Computed values

Crystal; Space group; Theory; Average volume per atom [Å³ per atom]
TaW₃; P2/m; PBEsol; 16.1
Sc₂IrCu; Immm; r²SCAN+SOC; 16.7